Calculated properties

Crystal; System; Theory; Remark; EB(Cu 2p3/2) (EF = 0, calibrated to one experimental line) [eV]; ΔEB(Cu 2p3/2) relative to the substrate line [eV]
bare (111)-oriented copper surface; "surface Cu atom (bonded to 9 Cu, and to Ga of the adsorbate; level with the adsorbate-free surface's top heavy atom; one of 3 alike) beside intact adsorbed GaMe, adsorption density 1.14 nm⁻²"; RPBE ΔSCF on r2SCAN+rVV10 geometries; its lab check passed, but had no case like this; 932.91; 0.10